Calculated properties

formula & functional & remark & result \\
\hline
Ba0.5Pb0.5Zr0.5Ti0.5O3/BaTiO3 heterojunction, coherently strained to (001)-oriented BaTiO3 & a dielectric-dependent hybrid + SOC & this method failed a lab check: barrier for electrons & electron barrier from the first layer into the second -0.594 eV \\
Cd0.25Mg0.75S0.0625Se0.9375/CdMgSe (Cd fraction 0.5) heterojunction, coherently strained to (001)-oriented InP & HSE06 + SOC & - & electron barrier from the first layer into the second -0.322 eV; hole barrier from the first layer into the second -0.228 eV; calculated first layer's gap 2.88 eV; calculated second layer's gap 2.33 eV \\
ZnSeTe (Te fraction 0.3125)/HgMgS (Hg fraction 0.0625) heterojunction, coherently strained to (001)-oriented ZnSe & HSE06 + SOC & - & electron barrier from the first layer into the second 0.0444 eV; hole barrier from the first layer into the second 1.93 eV; calculated first layer's gap 1.83 eV; calculated second layer's gap 3.81 eV \\
In0.1875Al0.0625Ga0.75As/GaAs heterojunction, coherently strained to (001)-oriented GaAs & HSE06 + SOC & - & electron barrier from the first layer into the second 0.137 eV; hole barrier from the first layer into the second 0.0460 eV; calculated first layer's gap 1.12 eV; calculated second layer's gap 1.30 eV \\
β-(Al0.375Ga0.625)2O3/β-Al0.5In0.25Ga1.25O3 heterojunction, coherently strained to (−201)-oriented β-(Al0.375Ga0.625)2O3 & a dielectric-dependent hybrid + SOC & - & electron barrier from the first layer into the second -0.396 eV; calculated first layer's gap 5.95 eV; calculated second layer's gap 5.25 eV \\
AlAs/GaAsP (P fraction 0.1875) heterojunction, coherently strained to (001)-oriented GaAs & HSE06 + SOC & - & electron barrier from the first layer into the second 0.0130 eV; hole barrier from the first layer into the second -0.525 eV; calculated first layer's gap 1.97 eV; calculated second layer's gap 1.46 eV \\
GaAs/In0.5Al0.0625Ga0.4375As0.625P0.375 heterojunction, coherently strained to (001)-oriented GaAs & HSE06 + SOC & - & electron barrier from the first layer into the second -0.118 eV; hole barrier from the first layer into the second 0.0713 eV; calculated first layer's gap 1.30 eV; calculated second layer's gap 1.26 eV \\
InAsP (P fraction 0.125)/In0.375Al0.125Ga0.5As heterojunction, coherently strained to (001)-oriented InAs0.375P0.625 & HSE06 + SOC & - & electron barrier from the first layer into the second 0.253 eV; hole barrier from the first layer into the second -0.0124 eV; calculated first layer's gap 0.438 eV; calculated second layer's gap 0.679 eV \\